First-principles data

PBE+D3(BJ) run on Cd2MgCaCl8 in P2/m, shear strain of +1.12% between the [010] and [100] directions finished: electron band mass = 0.47 m_0
PBEsol+U run on ordered Ge0.25Sn0.75O2 in P2/m finished: electron band mass = 0.18 m_0
GLLB-SC run on MgBaF2Br2 in Cm, same cell size and shape as BaMgF2Cl2 finished: electron band mass = 0.77 m_0
PBEsol run on CsSi (cesium monosilicide) in I4_1/acd, under biaxial strain of +0.75% in the (100) plane (remark: doubtful) finished: electron band mass = 0.52 m_0
r2SCAN run on SnWO5 in Pmc21, -2% uniaxial strain along [001] finished: electron band mass = 1.51 m_0
revPBE run on PbCd5Se6 in P3m1 finished: electron band mass = 0.18 m_0
GLLB-SC run on InLiPI in R3m, 0.5 GPa finished: electron band mass = 0.41 m_0
PBEsol run on GeSi5N8 in Pm, -3% biaxial strain in the (001) plane finished: electron band mass = 0.79 m_0
r2SCAN run on TaLiN2 in R-3m finished: electron band mass = 0.68 m_0
LDA run on PbBeF4 in Pnma, 2 GPa finished: electron band mass = 0.75 m_0
PBEsol run on Cd3SeTe2 in Imm2, +2.25% biaxial strain in the (001) plane finished: electron band mass = 0.05 m_0
rVV10 run on InB2N2P in Amm2 finished: electron band mass = 0.39 m_0
r2SCAN run on HfGe2Si3N8 in C2 finished: electron band mass = 0.45 m_0
PW91 run on Li16Nb2N8O in R-3 finished: electron band mass = 1.05 m_0
PBEsol run on KRbTe3 in Cmc2_1 finished: electron band mass = 0.42 m_0
LDA run on ordered Si0.25Ge0.75O2 in Immm finished: electron band mass = 0.29 m_0
mBJ run on HfSnGe2O8 in Cmm2, -1.2% biaxial strain in the (010) plane finished: electron band mass = 0.37 m_0
PBEsol run on MoCu2Na2O6 in C2 (remark: doubtful) finished: electron band mass = 5.36 m_0
PBE+D3(BJ) run on Cd6S5Se in P3m1 finished: electron band mass = 0.10 m_0
PBEsol run on vacancy-ordered double perovskite Rb2SnBr6 in Fm-3m, -0.75% biaxial strain in the (001) plane finished: electron band mass = 0.29 m_0
PBEsol run on Al2GaN3 in Cmc2_1, shear strain of +4.5% between the [010] and [100] directions finished: electron band mass = 0.28 m_0
PBE run on HfAl2PbO6 in Imm2 finished: electron band mass = 1.14 m_0
r2SCAN+D3(BJ) run on BiCuK2Cl6 in Fm-3m finished: electron band mass = 0.39 m_0
GFN1-xTB (tight binding) run on WMoS2Se2 in P-6m2, -0.75% uniaxial strain along [1-100] (remark: doubtful) finished: electron band mass = 0.60 m_0